Computed values

## gaseous AuC10H17N2, the monomer of Au2(C10H17N2)2 (C10H17N2 has SMILES CC1(C)CC2CC(C)(C)[N-]C2=N1), from the crystal with space group Pbca, 4 formula units per primitive cell
rev-vdW-DF2 results
smallest harmonic vibrational wavenumber ν̃_min: 55 cm^-1